- In2BiAs (I-42d): r²SCAN+rVV10 mean Bader charge on indium atoms 0.63 e, mean Bader charge on bismuth atoms -0.45 e, mean Bader charge on arsenic atoms -0.81 e
- La8Co3Rh2 (C2/m): r²SCAN mean Bader charge on lanthanum atoms 1.00 e, mean Bader charge on cobalt atoms -1.49 e, mean Bader charge on rhodium atoms -1.78 e
- Ag<sub>5</sub>Cl<sub>5</sub>F<sub>2</sub> (C2/m): r²SCAN mean Bader charge on silver atoms 0.79 e, mean Bader charge on chlorine atoms -0.49 e, mean Bader charge on fluorine atoms -0.75 e
- NaScTe<sub>4</sub> (P4/nbm): r²SCAN+rVV10 mean Bader charge on sodium atoms 0.86 e, mean Bader charge on scandium atoms 1.65 e, mean Bader charge on tellurium atoms -0.63 e
- Sc<sub>2</sub>MgAg<sub>3</sub> (P4/mmm): r²SCAN mean Bader charge on scandium atoms 1.55 e, mean Bader charge on magnesium atoms 1.53 e, mean Bader charge on silver atoms -1.54 e
- C<sub>14</sub>H<sub>26</sub>CoO<sub>20</sub>S<sub>2</sub> (P-1): r²SCAN+U+rVV10 mean Bader charge on cobalt atoms 1.51 e, mean Bader charge on hydrogen atoms 0.52 e, mean Bader charge on carbon atoms 0.30 e, mean Bader charge on oxygen atoms -1.29 e, mean Bader charge on sulfur atoms 3.36 e
- BaCeAuSe<sub>2</sub>S (Cmcm): r²SCAN+rVV10 mean Bader charge on barium atoms 1.47 e, mean Bader charge on cerium atoms 1.80 e, mean Bader charge on gold atoms -0.16 e, mean Bader charge on selenium atoms -1.04 e, mean Bader charge on sulfur atoms -1.03 e
- LiTl<sub>2</sub>AgSe<sub>2</sub> (Ibam): r²SCAN+rVV10 mean Bader charge on lithium atoms 0.87 e, mean Bader charge on thallium atoms 0.50 e, mean Bader charge on silver atoms 0.20 e, mean Bader charge on selenium atoms -1.04 e
- PdCu2Au (Pmmn): r²SCAN mean Bader charge on palladium atoms -0.20 e, mean Bader charge on copper atoms 0.31 e, mean Bader charge on gold atoms -0.42 e
- YMg<sub>14</sub>Zr (P-6m2): r²SCAN mean Bader charge on zirconium atoms -5.83 e
- LiNpMo2O8 (C2): r²SCAN+U mean Bader charge on lithium atoms 0.93 e, mean Bader charge on neptunium atoms 2.34 e, mean Bader charge on molybdenum atoms 2.79 e, mean Bader charge on oxygen atoms -1.11 e
- alpha-KAlH<sub>4</sub>: r²SCAN mean Bader charge on potassium atoms 0.85 e, mean Bader charge on aluminum atoms 2.28 e, mean Bader charge on hydrogen atoms -0.78 e
- Rb<sub>2</sub>Ag<sub>4</sub>S<sub>3</sub> (C2/m): r²SCAN mean Bader charge on rubidium atoms 0.80 e, mean Bader charge on silver atoms 0.31 e, mean Bader charge on sulfur atoms -0.94 e
- Ni<sub>2</sub>FeAl (Fm-3m): r²SCAN mean Bader charge on nickel atoms -1.10 e, mean Bader charge on iron atoms 0.38 e, mean Bader charge on aluminum atoms 1.82 e
- CaAgIn<sub>3</sub> (I4mm): r²SCAN mean Bader charge on calcium atoms 1.43 e, mean Bader charge on silver atoms -0.81 e, mean Bader charge on indium atoms -0.21 e
- KLiInCl<sub>5</sub> (C2/c): r²SCAN+rVV10 mean Bader charge on potassium atoms 0.88 e, mean Bader charge on lithium atoms 0.90 e, mean Bader charge on indium atoms 1.77 e, mean Bader charge on chlorine atoms -0.71 e